Within r2SCAN+SOC, C8H14 [P21/c] is found to have a r²SCAN bandgap including SOC of 4.90 eV.
HfNi4Au [F-43m] was studied in r²SCAN, where its plasma frequency equals 3.63 eV, its rms Fermi velocity ⟨v_F²⟩^(1/2) equals 3.25 ×10⁵ m/s and its product of resistivity and mean free path equals 12.4 ×10⁻¹⁶ Ω m².
NaTl-type LiZn was studied in r²SCAN, where its compression modulus equals 48 GPa.
Within r²SCAN, AuGe(PO4)2 [C2/m] is found to have a formation energy per atom of -1.76 eV/atom.
PdAu4Zn3 [I4/mmm] was studied in r²SCAN, where its R(450 nm) equals 55 %, its R(550 nm) equals 64 %, its R(633 nm) equals 76 % and its R(650 nm) equals 77 %.
LaNi4Al6 [P-6m2] was studied in r²SCAN, where its mean net atomic charge of La from Bader analysis equals 1.40 e, its mean net atomic charge of Ni from Bader analysis equals -2.49 e and its mean net atomic charge of Al from Bader analysis equals 1.43 e.
Within r²SCAN, MgRuPtGa [Pmmm] is found to have a CIELAB lightness of 77, a color coordinate a* of -3, a b* (CIELAB color) of 0.00 and a C*ab of 3.
C6H5FN2O [P2_1/c] was studied in r2SCAN+SOC, where its VB spin splitting equals 0.00 meV, its coefficient α of the SOC-induced valence-band spin splitting equals 0.00 eV Å, its spin-splitting energy ΔE (CB) equals 0.00 meV and its coefficient α of the linear-in-k spin splitting in the conduction band equals 0.00 eV Å.
Within r²SCAN, BaPd2InSi [P4/nmm] is found to have a Pd–Si nearest-neighbor distance of 2.51 Å, a Pd–In nearest-neighbor distance of 2.86 Å and a Ba–Pd nearest-neighbor distance of 3.37 Å.
AlB2-type MgB2 [P6/mmm] was studied in r²SCAN, where its stiffness coefficient c11 equals 447 GPa, its stiffness coefficient c12 equals 52.7 GPa, its stiffness coefficient c13 equals 33.2 GPa, its stiffness coefficient c33 equals 282 GPa and its stiffness coefficient c44 equals 75.3 GPa.
Within r2SCAN+rVV10 shifted to the HSE06 gap, C16H10F4I2N6O2 [P-1] is found to have a RI at 589 nm (vibration direction 44° from a) of 1.63, a RI at 589 nm (vibration direction 28° from b) of 1.87 and a RI at 589 nm (vibration direction 47° from a) of 2.08.
Within r²SCAN, CuAu4Zn2Sn [R-3m] is found to have an average volume per atom of 17.3 Å³ per atom.
Within r2SCAN+rVV10, AgAs2Se2Br2 [C2/m] is found to have an As–Se nearest-neighbor distance of 2.50 Å and an Ag–Br nearest-neighbor distance of 2.74 Å.
C12H13ClO [Cc] was studied in r2SCAN+rVV10, where its electron effective mass along a direction 3° from [001] equals 3.5 m_0, its electron mass in a direction 3° away from the perpendicular to the b–c plane equals 9.3 m_0 and its b-axis electron effective mass equals 9.5 m_0.
Within r²SCAN, NaPtAlO4 [Imma] is found to have a stiffness coefficient c44 of 86.1 GPa, a stiffness coefficient c55 of 80.5 GPa and a stiffness coefficient c66 of 35.9 GPa.
lautite (CuAsS) [Pnma] was studied in HSE06+SOC, where its CBM effective mass equals 0.32 m_0.
Ba4Au3Ge20 [Pm-3n] was studied in r²SCAN, where its compression modulus equals 66 GPa.
ZnFe(PO4)2 [P2_1/m] was studied in r2SCAN+U, where its compression modulus equals 53 GPa.
Ga2TiO5 [Cmcm] was studied in r²SCAN, where its Pugh ratio (K/G) equals 2.60, its longitudinal speed of sound equals 7.55 km s⁻¹, its transverse speed of sound equals 3.81 km s⁻¹, its vm equals 4.27 km s⁻¹, its θ_Debye equals 570 K and its theoretical minimum κL equals 1.7 W/(m·K).
Within r2SCAN shifted to the HSE06 gap, In2S3 [C2/m] is found to have a RI (λ = 589 nm, ⊥ ab plane) of 2.71, a refractive index nb at 589 nm of 2.75 and a n (E ∥ a, λ = 589 nm) of 2.84. Experimentally, In2S3 (γ, P-3m1) has a refractive index of 2.84 (300 K, Sb-doped).
KMnAs [P4/nmm] was studied in r2SCAN+SOC, where its MCA constant equals 0.50 MJ/m³ and its magneto-crystalline anisotropy energy E_MCA equals 0.23 meV per magnetic atom.
Within r²SCAN, Bi(SO4)F [C2/m] is found to have a ∂Eg/∂p of 60.2 meV/GPa, a theoretical volumetric deformation potential of the energy gap of -4.00 eV and a bulk modulus under hydrostatic loading of 66.3 GPa.
Sc2Rh2In [Immm] was studied in r²SCAN, where its average QTAIM atomic volume of Sc equals 11.4 Å³, its average QTAIM atomic volume of Rh equals 24.5 Å³ and its average QTAIM atomic volume of In equals 21.3 Å³.
La6Ge2PN [P21/c] was studied in r2SCAN+rVV10, where its ρλ along the worst axis equals 107 ×10⁻¹⁶ Ω m² and its transport spin polarization equals 74 %.